TiMn2 (P63/mmc), on the lattice of HfMn2; DFT-LDA; density of electronic states g(E) within roughly 0.4 eV on either side of the Fermi level 1.387 states/eV per atom
Cu4Zn4AsP3 (No. 215), -1.5% biaxial strain in the (001) plane; GGA-PBEsol; density of electronic states g(E) within roughly 0.4 eV on either side of the Fermi level 0.092 states/eV per atom
TaMn2 Laves phase; GGA-PBEsol (remark: doubtful: the average over energy may be far from the value at the Fermi level itself, and can even change the other way); density of electronic states g(E) within roughly 0.4 eV on either side of the Fermi level 1.421 states/eV per atom
NbRe3S4Te4 (No. 160); DFT-LDA; density of electronic states g(E) within roughly 0.4 eV on either side of the Fermi level 0.387 states/eV per atom
ZrWN2 (No. 156); GGA-PBEsol; density of electronic states g(E) within roughly 0.4 eV on either side of the Fermi level 0.363 states/eV per atom
Mo3ReS5Se3 (P3m1); r2SCAN+D3(BJ); density of electronic states g(E) within roughly 0.4 eV on either side of the Fermi level 0.274 states/eV per atom
W2Ti2SeSTe6 (No. 6), +0.75% biaxial strain in the (001) plane; rev-vdW-DF2; density of electronic states g(E) within roughly 0.4 eV on either side of the Fermi level 0.445 states/eV per atom; strain energy 0.927 meV atom⁻¹; average in-plane normal stress (+ tensile, − compressive) 0.898 GPa
Hf2Zr2SnS10 (No. 166); GGA-PBEsol; density of electronic states g(E) within roughly 0.4 eV on either side of the Fermi level 0.281 states/eV per atom
Co3Au3O8 (No. 155); GGA-PBEsol; density of electronic states g(E) within roughly 0.4 eV on either side of the Fermi level 0.729 states/eV per atom; spin polarization around the Fermi energy -69.02 %; highest spin magnetic moment among all atomic sites 1.240 Bohr magnetons
Ta6CN2 (No. 162), P-31m order with 33% unlike pairs; GGA-PBE; density of electronic states g(E) within roughly 0.4 eV on either side of the Fermi level 0.320 states/eV per atom; configurational energy (P312 ordering taken as zero) 6.657 meV atom⁻¹
Pd6Si2Ge (P3); PW91; density of electronic states g(E) within roughly 0.4 eV on either side of the Fermi level 0.206 states/eV per atom
TaNbP2 (Pmm2); GGA-PBE; density of electronic states g(E) within roughly 0.4 eV on either side of the Fermi level 0.233 states/eV per atom